Simulation summary

Pnma Ni2Si(100) on C2/c GdNbO4(010)
functional: r2SCAN+rVV10
remark: this method failed a lab check: work of separation
work of separation W_sep: 1.35 J m-2